With GGA-PBE, we obtain for CrO$_3$ (space group Ama2) (remark: doubtful) a conduction-band effective mass of 6.14 m_e. With LDA, we obtain for NiPd$_2$PtSi$_4$ (space group Pm) (remark: doubtful: it includes the strain energy of another functional's geometry) an E$_f$ of -0.59 eV/atom. Calculations on AlInScN$_3$ (space group Cm) (Cm-type order, 57% pairs of dissimilar atoms) with HSEsol (remark: doubtful: it includes the strain energy of another functional's geometry) yield an energy relative to the Cc ordering of 8.555 meV/atom. Calculations on NbWS2Se2 (space group P-6m2) (+3% uniaxial strain along [11-20]) with rev-vdW-DF2 yield a density of electronic states g(E) within roughly 0.2 eV on either side of the Fermi level of 0.477 states/eV per atom. With PET-MAD-S 1.6 (machine-learned potential), we obtain for Pb$_2$SnS$_3$ (space group Immm) an average volume per atom of 26.1 Å^3/atom. With HSE, we obtain for VNCl (space group Cmmm) a net magnetic moment μ of 0.19 Bohr magnetons per atom. Calculations on CaSO$_4$ (space group F$\bar{4}$3m) with MACE-MPA-0+D3(BJ) (machine-learned potential) yield an incompressibility of 45 GPa. When CaSO4 (anhydrite, Cmcm) is measured, the bulk modulus is 54.9 GPa (single crystal, 298 K, adiabatic). Calculations on ScCuSSe (space group Pmm2) with r²SCAN yield a conduction-band effective mass of 1.01 m_e.